compound, space group, case, method, remark, result
Ti2Al, I4/mcm, (101) slab, r2SCAN, -, workfunction 3.96 eV
GaSb-I, -, (110) slab, r2SCAN, "on (110), next to Ga", r²SCAN barrier height E_b for dissociative chemisorption of gaseous CO2 1.953 eV
orthorhombic MgGeN2, Pna21, -, "r2SCAN, without spin-orbit coupling, over all directions", -, effective mass of electrons 0.27 m_0
trirutile Cr2WO6, -, (001) slab, r2SCAN, -, ΔE_O* (r2SCAN) 0.88 eV; DFT-r2SCAN OH adsorption energy -0.23 eV; r2SCAN adsorption energy of O relative to that of OH 1.10 eV
KAg7(P2O7)4, C2, -, r2SCAN, -, K_0 67 GPa
BaAl4Sb2O12, I4/m, -, HSE06, -, volume per atom 11.2 Å3/atom
TaRe2B, Cmcm, -, r2SCAN, -, volume per atom 13.1 Å3/atom
Ti5Ni2Zn4, Pbam, -, r2SCAN, -, calculated band gap E_g 0.00 eV
HfMn6Sn6, P6/mmm, -, r2SCAN, -, volume per atom 18.6 Å3/atom
MS2-LiB, -, -, r2SCAN, -, volume per atom 11.4 Å3/atom
Zr31InGa16, Fmm2, -, r2SCAN, -, ρ_calc 6.89 g/cm^3; E_compound − E_competing phases 24 meV/atom; cohesive energy (E_coh) 5.19 eV atom⁻¹; density of states at the Fermi level 0.82 per eV per atom
FeSn2(CN)6, P-3, -, r2SCAN+rVV10, -, total magnetic moment per atom 0.00 Bohr magnetons per atom
SrPd5, P6/mmm, -, r2SCAN+rVV10, -, total magnetic moment per atom 0.00 Bohr magnetons per atom
Ge3SiO8, P3221, -, r2SCAN, -, K_0 43 GPa
Zr2Ru5SiB2, P4/mbm, -, r2SCAN, -, shear modulus of elasticity 135 GPa; Young's modulus of elasticity 346 GPa
Ba3Ag11, Immm, -, r2SCAN, -, ΔH_f -0.18 eV atom⁻¹